Simulation summary

r2SCAN run on NiAg2Ba2O2Se2 (space group #139), (103) slab, outermost layer a half-occupied layer of OSe2, subsurface BaAg, from the bulk band edges finished: electron affinity = 4.2 eV
HSE06 run on La2O4 (space group #12), (201) slab, outermost layer O, subsurface La, from the bulk band edges finished: electron affinity = 0.5 eV
r²SCAN+rVV10 with HSE06 band edges run on AsS2 (space group #4), F at the S position (F(S)), crystallographic site 2a located at 0.32, 0.51, 0.44 (remark: further charges may be stable) finished: no-phonon line energy for hole trapping by the defect in charge state -1 = 1.25 eV, E_rel (h⁺ capture at q = -1) = 0.77 eV, free-to-bound emission peak (radiative hole capture, initial q = -1) = 0.48 eV, PL FWHM (300 K, hole capture, initial charge -1) = 0.47 eV
HSE06 run on SrLiP (space group #194), (0001) slab, outermost layer a half-occupied layer of Sr, subsurface LiP, from the bulk band edges (remark: The ionisation energy lies outside the usual range, so it may be wrong) finished: electron affinity = -0.3 eV
r2SCAN run on NaTb(SO4)2·H2O (space group #152), (11-20) slab, outermost layer 2 O, subsurface 2 O and 2 O, from the bulk band edges (remark: 4f levels left out) finished: electron affinity = 1.3 eV
r2SCAN run on GaCuMg4 (space group #97), (110) slab, outermost layer Mg, subsurface CuGa finished: workfunction = 3.7 eV
r²SCAN+rVV10 with HSE06 band edges run on tetragonal InAgSe2 finished: p-type limit of E_F − E_V = -0.02 eV, depth of the n-type pinning level below E_C = -0.13 eV
r2SCAN run on HfSr2GeO6 (space group #123), (110) slab, outermost layer a half-occupied layer of O, subsurface Sr2HfGeO2 finished: computed E_gap at the surface = 2.90 eV
r²SCAN+rVV10 run on IrBa2Si (space group #160) finished: computed single-layer band gap = 0.00 eV
r2SCAN run on ScGa3N4 (space group Cm), Ga and Sc on each other's sites, charge: 0 finished: close anti-site pair energy = -0.42 eV
r2SCAN run on Nb5Ge (space group Cmmm), (001) surface, ending in 3 Nb over Nb2Ge finished: workfunction = 4.2 eV
r2SCAN run on MgSi23 (space group #223), (100) slab, outermost layer 2 Si, subsurface 4 Si finished: workfunction = 5.0 eV
r²SCAN+rVV10 run on ordered Ba0.5Sr0.5As (space group #189), (10-10) slab, outermost layer Ba, subsurface 2 As, from the bulk band edges finished: ionization potential (IP) = 3.0 eV
r²SCAN with HSE06 band edges run on ordered AgAlSe0.5S1.5 (space group #5), F at the Se position (F(Se)) finished: (-/+) charge transition level above the VBM = 2.16 eV, (-/+) charge transition level below the CBM = 0.75 eV
r²SCAN on a learned potential's paths run on Cr (space group #229), Cr vacancy hopping, path: the easiest finished: activation barrier for hopping = 1.83 eV
r2SCAN run on Ir3Se8 (space group #148), (02-21) slab, outermost layer 3 Se, subsurface Se finished: surface formation energy = 0.7 J/m²